DFT results

heavily selenium-doped 3C-SiC (F-43m, doping concentration 1.5×10²¹ cm⁻³, 3.12% Si-site substitution), neutral dopants in a periodic supercell, lattice constants fixed at the undoped r2SCAN values, -43m site symmetry, without SOC by LAK on r2SCAN geometries (remark: not checked against measurements; another form is close in energy, and other methods may prefer it) → number of free electrons per dopant 2